Computed values

compound  system  method  remark  quadrupole coupling C_Q of ⁶⁷Zn [MHz]
amorphous InGaZnO₄  Zn atom (bonded to 5 O; 3.25 Å from the defect) at an O vacancy (charge 0; the missing O was bonded to 2 In, 1 Ga and 1 Zn; nearest metals In at 1.9 Å, Zn at 2.0 Å, Ga at 2.0 Å, In at 2.1 Å and Zn at 3.3 Å)  LAK on r²SCAN geometries  such values missed their lab check; a learned potential made the glass  18.1